Computed values

Crystal & Symmetry & Functional & Clamped-ion permittivity ε_∞ computed with the r2SCAN functional \\
\hline
Ag2SeO3 (silver selenite) & P21/c & r2SCAN & 4.70 \\